DFT results

According to HSE06, CsIBr (space group C2/m) (C2/m order with 50% unlike pairs) has a ΔE relative to the Cm ordered structure (100% unlike pairs) of -47.46 meV per atom.